Ca3In2Ge3 [Cmcm] was studied in r2SCAN, where its calculated band gap E_g equals 0.00 eV.

Sc7Zr [Pmm2] was studied in r2SCAN, where its calculated band gap E_g equals 0.00 eV.

Ti8CrGe2 [Immm] was studied in r2SCAN, where its calculated band gap E_g equals 0.00 eV.

Within HSE06, Rb2NaNpCl6 [P21/c] is found to have a calculated band gap E_g of 3.82 eV.

Ca5Ta4O15 [P-3c1] was studied in HSE06, where its calculated band gap E_g equals 5.26 eV.

ScPt2Ga [P6_3/mmc] was studied in r2SCAN, where its calculated band gap E_g equals 0.00 eV.

Rb2LaNpTe4 [P2/m] was studied in HSE06, where its calculated band gap E_g equals 1.97 eV.

Ni9PdPt2 [P4/mmm] was studied in r2SCAN, where its calculated band gap E_g equals 0.00 eV.

Within HSE06, La2CrTaN5 [P2_1] is found to have a calculated band gap E_g of 1.11 eV.

Na3Sr2OsO6 [C2/m] was studied in HSE06, where its calculated band gap E_g equals 2.95 eV.

Within HSE06, PbAm2O2 [I4/mmm] is found to have a calculated band gap E_g of 0.00 eV.

PNH2F2 [P2_1/c] was studied in HSE06, where its calculated band gap E_g equals 5.78 eV.